Computed values

At the DFT-PBE level, the (110) facet of Ni [Fm-3m] (3.7 Å film) shows a density of states N(E) averaged over approximately EF ± 0.2 eV of 1.797 states/eV per atom, a spin polarisation in the vicinity of the Fermi level of -81.54 % and a highest spin moment of any atom of 0.818 μ_B. At the DFT-PBEsol level, the (11-20) facet of B2NP [R3m] (7.3 Å film) shows an E_vac − E_CBM of 4.92 eV. According to PW91, a slab model of the (100) surface of GaSn (about 11 Å thick) has a work function of 4.07 eV. At the PBE+D3(BJ) level, InSbSeTe2 [R3m] shows a V/N of 29.2 A^3/atom. According to DFT-PBE, CoNiO3 [R3c] has a formation energy per atom of -0.91 eV/atom. At the revPBE level, a neutral Ti-on-Mn antisite in MnNiTi2O6 [R3] (40-atom cell) shows a total spin magnetic moment of the cell of 9 μ_B and a highest spin moment of any atom of 4.340 μ_B. At the DFT-PBEsol level, the (010) facet of Na2ZnSnO4 [C2/m] (6.3 Å film) shows a VBM depth below vacuum of 5.06 eV. At the DFT (LDA) level, a nanosheet of SnGeSe2 [Pmc21] (2 layers) (remark: doubtful) shows a VBM depth below vacuum of 5.05 eV.